Crystal & Space group & Case & Functional & Result \\
\hline
rhombohedral Sr$_2$IrAl & R3m & - & r²SCAN & mass density 4.93 g/cm³; decomposition energy ΔE$_d$ (compound minus competing phases) 25 meV per atom; cohesive energy of the solid 4.07 eV per atom; electronic density of states at the Fermi level N(E$_F$) 0.61 per eV per atom \\
HfZr2C2 & C2/m & (010) surface & r²SCAN & E$_{surf}$ 2.4 J/m2 \\